DFT results

crystal & system & theory & remark & X-ray absorption onset E_onset at the O K edge (0.25 Mb criterion) [eV] & O K-edge XAS centroid (528–548 eV) [eV] & O K-edge NEXAFS peak position (1st of 3) [eV] & position of the 2nd of 3 oxygen K-edge absorption peaks [eV] & energy position of peak 3 of 3 in the O K-edge absorption spectrum [eV] \\
\hline
a-GaZnO (Ga:Zn = 1:5) & O atom (of a hydroxyl; neighbours Ga at 1.90 Å (which has 4 O), Zn at 2.08 Å (4 O), Zn at 2.26 Å (5 O); H at 1.012 Å; 1.01 Å from the defect) at interstitial H (charge +1; as a hydroxyl; nearest metals Ga at 2.4 Å, Zn at 2.4 Å, Zn at 2.5 Å, Ga at 2.6 Å and Zn at 2.7 Å), smeared by 1 eV, energy axis anchored to the peak position measured for ZnO & r2SCAN with half a core hole & such values missed their lab check; a learned potential made the glass & 534.10 & 540.29 & 538.2 & 541.3 & 545.7 \\